formula & symmetry & case & theory & remark & result \\
\hline
M-phase (P21/c) Hf₀.₅Zr₀.₅O₂ (111) film with 5 layers of metal ions and vacuum on both sides & - & alternating Hf and Zr planes, 1 O per surface per 49 Å² cell replaced by 2 F each & one-shot HSE06 on r2SCAN+rVV10 orbitals and geometries & not checked against measurements & surface energy (mean of both faces, relative to the crystal and free HF and H2O at 0 K) 0.58 J/m2; energy relative to the bulk monoclinic (P21/c) phase and free HF and H2O at 0 K 176.0 meV per cation; energy change from the bare film (per O replaced by 2 F, taking up HF and giving off H2O, negative if favorable) -2.196 eV; change in ionisation energy from the bare film (from the bulk band edge, mean of both faces) 0.69 eV \\
a free-standing (001) film of 8 cation layers cut from monoclinic (P21/c) ZrO2 & - & in-plane lattice relaxed, with areas as cut, bare & one-shot HSE06 on r2SCAN+rVV10 orbitals and geometries & not checked against measurements & surface energy (mean of both faces) 1.31 J/m2; energy relative to the bulk monoclinic (P21/c) phase 274.6 meV per cation \\
M-phase (P21/c) HfO₂ (001) film with 8 layers of metal ions and vacuum on both sides & - & 2 O per face in a 26 Å² surface unit cell, each replaced with 2 F & one-shot HSE06 on r2SCAN+rVV10 orbitals and geometries & not checked against measurements & surface energy (mean of both faces, relative to the crystal and free HF and H2O at 0 K) -0.96 J/m2; energy relative to the bulk monoclinic (P21/c) phase and free HF and H2O at 0 K -197.6 meV per cation; energy change from the bare film (per O replaced by 2 F, taking up HF and giving off H2O, negative if favorable) -2.124 eV; change in ionisation energy from the bare film (from the bulk band edge, mean of both faces) 1.73 eV \\
a free-standing (10-10) film of 12 cation layers cut from α (corundum, R-3c) Al2O3 & - & indexed on a 4.8 × 4.8 × 13.0 Å cell, at -2% biaxial strain, bare & LDA on r2SCAN+rVV10 geometries & not checked against measurements & surface energy (mean of both faces, relative to the equally strained crystal) 2.55 J/m2; energy relative to the bulk α (corundum, R-3c) phase without strain 411.9 meV per cation; energy of the equally strained crystal that it was cut from relative to the bulk α (corundum, R-3c) phase without strain 20.0 meV per cation; magnitude of the difference between its faces' vacuum levels 0.00 eV \\
Ni₂Si(1 0 1) surface & Pnma, no. 62 & outer planes as cut: Ni/Ni/Si/Ni at depths of 0.0/0.1/0.3/0.6 Å, axes: 5.0 × 3.7 × 7.0 Å & optB88-vdW//rev-vdW-DF2 & not checked against measurements & surface energy (at mid-range chemical potentials) 2.53 J/m2 \\
a free-standing (101) film of 6 cation layers cut from rutile (P42/mnm) SnO2 & - & with 1 × (3 O replaced by 2 N) on each face per 27 Å² cell & one-shot HSE06 on r2SCAN+rVV10 orbitals and geometries & not checked against measurements & surface energy (mean of both faces, relative to the crystal and free NH3 and H2O at 0 K) 3.90 J/m2; energy relative to the bulk rutile (P42/mnm) phase and free NH3 and H2O at 0 K 1102.9 meV per cation; energy change from the bare film (per 3 O replaced by 2 N, taking up NH3 and giving off H2O, negative if favorable) 3.834 eV; change in ionisation energy from the bare film (from the bulk band edge, mean of both faces) -0.64 eV \\
a free-standing (110) film of 16 cation layers cut from rock salt (Fm-3m) MgO & - & bare & r2SCAN on r2SCAN+rVV10 geometries & not checked against measurements & surface energy (mean of both faces) 2.52 J/m2; energy relative to the bulk rock salt (Fm-3m) phase 243.5 meV per cation; magnitude of the difference between its faces' vacuum levels 0.00 eV \\
RuAl & Pm3̄m, no. 221 & (3 2 1̄) free surface, unreconstructed (110) vicinal & DFT-PBEsol & not checked against measurements & surface energy 2.78 J/m2 \\
free-standing α-Ga₂O₃ in the corundum structure (R3̄c, (112̄0) slab, thickness = 4 cation layers) & - & indexed with a = 5.0 Å, b = 5.0 Å, c = 13.4 Å, no adsorbates & PBEsol on r2SCAN+rVV10 geometries & not checked against measurements; it may have no barrier to the lower form; only metastable & surface energy (mean of both faces) 1.49 J/m2; energy relative to the bulk β (C2/m) phase 474.4 meV per cation; magnitude of the difference between its faces' vacuum levels 0.28 eV \\
a free-standing (110) film of 4 cation layers cut from rutile (P42/mnm) TiO2 & - & 2×1 cell, with 2 HF taken up on each face per 38 Å² cell & r2SCAN+rVV10 & not checked against measurements & surface energy (mean of both faces, relative to the crystal and free HF at 0 K) -0.35 J/m2; energy change from the bare film (per HF taken up, negative if favorable) -1.412 eV \\
CoSi₂(1 1 1) surface & - & CaF2-type, unreconstructed terrace, full Si-Co-Si trilayer termination & r2SCAN+rVV10 on rescaled PBEsol geometries & not checked against measurements & surface energy 1.96 J/m2 \\
Cu & Fm3̄m, no. 225 & (5 1̄ 1) free surface, unreconstructed (100) vicinal & r2SCAN+rVV10 on rescaled PBEsol geometries & not checked against measurements & surface energy 2.10 J/m2 \\
unsupported w-ZnO(112̄0) film (P6_3mc, 10 cation layers) & - & uncapped, biaxial strain: +2% & PBEsol on r2SCAN+rVV10 geometries & not checked against measurements & surface energy (mean of both faces, relative to the equally strained crystal) 0.97 J/m2; energy relative to the bulk wurtzite (P63mc) phase without strain 193.2 meV per cation; energy of the equally strained crystal that it was cut from relative to the bulk wurtzite (P63mc) phase without strain 9.2 meV per cation; magnitude of the difference between its faces' vacuum levels 0.01 eV \\
free-standing (01-11) film of 6 cation layers cut from hexagonal (P-3m1) La2O3 & - & 5 H₂O adsorbed per side per 55 Å², (2×1) surface unit cell, indices of the 3.9 × 3.9 × 6.1 Å bulk cell & one-shot HSE06 on r2SCAN+rVV10 orbitals and geometries & the same calculation in r2SCAN+rVV10 missed its lab check & surface energy (mean of both faces, relative to the crystal and free H2O at 0 K) -0.66 J/m2; energy change from the bare film (per H2O taken up, negative if favorable) -0.907 eV \\
free-standing fluorite-type CeO₂ (Fm-3m) nanosheet with (111) faces and 5 cation layers & - & nothing adsorbed on either face & LDA on r2SCAN+rVV10 geometries & not checked against measurements & surface energy (mean of both faces) 1.02 J/m2; energy relative to the bulk cubic (fluorite, Fm-3m) phase 324.5 meV per cation; magnitude of the difference between its faces' vacuum levels 0.00 eV \\
Rh(1 0 0) surface & Fm3̄m, no. 225 & non-reconstructed & LDA on rescaled PBEsol geometries & not checked against measurements & surface energy 3.04 J/m2 \\
NiSi(0 1 1) surface & Pnma, no. 62 & outer planes as cut: Si2/Ni2/Ni2/Si2 at depths of 0.0/0.8/1.1/1.9 Å, axes: 5.2 × 3.4 × 5.6 Å & optB88-vdW//rev-vdW-DF2 & not checked against measurements & surface energy 1.66 J/m2 \\
NbSi₂(101̄2) surface & P6₄22, no. 181 & outer planes as cut: Nb/Nb/Si/Si at depths of 0.0/0.4/0.5/0.8 Å & RPBE//rev-vdW-DF2 & not checked against measurements & surface energy (at mid-range chemical potentials) 2.50 J/m2 \\
Al₃Ta(1 0 2) surface & I4/mmm, no. 139 & axes: 3.8 × 3.8 × 8.6 Å & rev-vdW-DF2 & not checked against measurements & surface energy 2.34 J/m2 \\
ZrAl₃(1 0 1) surface & I4/mmm, no. 139 & outer planes as cut: Al/Al/Al/Al at depths of 0.0/0.5/1.0/1.5 Å, number 1 by rising energy of 2 such terminations, which differ deeper down, axes: 4.0 × 4.0 × 17.3 Å & RPBE//rev-vdW-DF2 & not checked against measurements & surface energy (at mid-range chemical potentials) 1.47 J/m2 \\
VAl3 & I4/mmm & (211) surface, outer planes as cut: V/Al/Al/Al at depths of 0.0/0.4/0.8/1.2 Å, axes: 3.8 × 3.8 × 8.3 Å & r2SCAN+rVV10//rev-vdW-DF2 & not checked against measurements & surface energy (at mid-range chemical potentials) 2.45 J/m2 \\
NiAl(1 1 1) surface & Pm3̄m, no. 221 & outer planes as cut: Ni/Al/Ni/Al at depths of 0.0/0.8/1.7/2.5 Å & RPBE//rev-vdW-DF2 & not checked against measurements & surface energy (at mid-range chemical potentials) 1.94 J/m2 \\